{"formula": "TiPN3", "sg": "P-1", "xc": "DFT (r2SCAN)", "formation energy [eV per atom]": -0.99}
{"formula": "Na2TbMoO4(PO4)", "sg": "No. 73", "xc": "DFT (r2SCAN)", "formation energy [eV per atom]": -2.71}
{"formula": "Ba2Au5Zn5", "sg": "Amm2", "xc": "DFT (r2SCAN)", "formation energy [eV per atom]": -0.54}
{"formula": "BaNd2CoS5", "sg": "No. 140", "xc": "DFT (r2SCAN)", "formation energy [eV per atom]": -2.00}